LAK on r²SCAN geometries predicts that a Zn atom (bonded to 4 O at 1.92 to 1.98 Å) in a-InGaZnO4 model prepared by cooling at 3 K/ps (defect-free, melt-quenched sample 1) (remark: such values missed their lab check; a learned potential made the glass) has a ⁶⁷Zn C_Q of -16.0 MHz.